| compound | symmetry | functional | bulk elastic modulus [GPa] |
|---|---|---|---|
| Ba4As2BrI | R-3m | SevenNet-0 (machine-learned potential) | 24 |